Calculated properties

Within PBEsol, tetragonal BeGeSb2 (I-42d) is found to have a volume of 25 Å³/atom.